First-principles data

Q: What does SOGGA give for CsRhS2 [R-3m]?
A: The mh* (harmonic average over directions) is 0.999 m₀.

Task: estimate the DFT (r2SCAN) result for Fe4Ti2SiGe [P4/mmm] (1 + 1 superlattice).
Answer: mh* (harmonic average over directions) 0.441 m₀

Q: What does TM give for Pb3SnSeSTe2 [Cm] (1/1 SL) (remark: doubtful)?
A: The mh* (harmonic average over directions) is 0.175 m₀.

Q: What does DFT (PBEsol) give for MoWN4 [P-6m2] (1/1 SL)?
A: The mh* (harmonic average over directions) is 0.418 m₀, the Voigt–Reuss–Hill shear modulus is 230.3 GPa, the Young's modulus (Voigt–Reuss–Hill average) is 571.2 GPa, the elastic stiffness constant C11 is 586.0 GPa, the elastic stiffness constant C12 is 190.4 GPa and the elastic stiffness constant C13 is 209.1 GPa.

Task: estimate the DFT (r2SCAN) result for chalcopyrite MgGeAs2.
Answer: mh* (harmonic average over directions) 0.196 m₀

Task: estimate the OFR2 result for CsScO2 [R-3m].
Answer: mh* (harmonic average over directions) 1.054 m₀

Q: What does DFT (r2SCAN) give for CaScCuSe3 [P2_1/m]?
A: The mh* (harmonic average over directions) is 0.701 m₀.

Task: estimate the hybrid DFT (HSE06) result for KNaCu2TeSe [P-3m1] (2/2 SL).
Answer: mh* (harmonic average over directions) 0.255 m₀

Q: What does DFT (r2SCAN) give for ZrSnSi2O8 [I-4] (1 + 1 superlattice) (remark: doubtful)?
A: The mh* (harmonic average over directions) is 1.706 m₀.

Task: estimate the LDA (VWN) result for CsRbAgCuTe2 [P3m1] (1 + 1 superlattice) (remark: doubtful: the gap is so narrow that the bands may be inverted).
Answer: mh* (harmonic average over directions) 0.092 m₀

Q: What does DFT (PBEsol) give for KCuC2 [P4_2/mmc] (remark: doubtful)?
A: The mh* (harmonic average over directions) is 0.998 m₀.

Task: estimate the EV93 result for NiPtO4 [P-3m1] (3/3 SL).
Answer: mh* (harmonic average over directions) 2.614 m₀

Task: estimate the DFT (r2SCAN) result for CaAsH [R3m].
Answer: mh* (harmonic average over directions) 0.277 m₀, Voigt–Reuss–Hill shear modulus 26.38 GPa, Young's modulus (Voigt–Reuss–Hill average) 65.54 GPa, elastic stiffness constant C11 75.75 GPa, elastic stiffness constant C12 30.41 GPa and elastic stiffness constant C13 23.78 GPa

Task: estimate the SCAN result for Mg2Sn2SbPAs2 [P1] (1/1 SL).
Answer: mh* (harmonic average over directions) 0.171 m₀

Q: What does mTASK give for Al2SeSBrCl [Pm] (1/1 SL)?
A: The mh* (harmonic average over directions) is 1.328 m₀ and the median energy of optical transitions is 9.999 eV.

Task: estimate the rev-vdW-DF2 result for RbTlF2 [Pmma] (4/4 SL).
Answer: mh* (harmonic average over directions) 0.976 m₀